{"compound": "InGaAs2", "space_group": "R3, #146", "system": "neutral interstitial As (As_{i}), 32 atoms/cell", "method": "DFT-PBEsol", "calculated HOMO-LUMO gap [eV]": 0.000}
{"compound": "TlMo2O2Cl7", "space_group": "P-1, #2", "method": "DFT-HSE06", "calculated HOMO-LUMO gap [eV]": 2.419, "maximum local spin moment [μB]": 0.893}
{"compound": "alpha-strontium metasilicate", "space_group": "C2/c, #15", "system": "Ni-for-Si substitution (Ni_{Si}) (site 2 of 2), substituted fraction x = 1/6", "method": "r²SCAN0", "calculated HOMO-LUMO gap [eV]": 3.287, "total spin magnetic moment of the cell [μB]": 4, "maximum local spin moment [μB]": 2.175}
{"compound": "2H-SnS2", "space_group": "P-3m1", "system": "Li substituting for Sn, 16.7% Li", "method": "HISS", "remark": "doubtful: the k-points may have missed a band edge, or a crossing of bands", "calculated HOMO-LUMO gap [eV]": 0.211}